Calculated properties

Compound & Case & Functional & E_vac − E_VBM [eV] \\
\hline
Br3 Ca1 Tl1 & In-for-Ca substitution (In_Ca) in a sheet, sublattice concentration 1/6 & HSE06 & 5.03 \\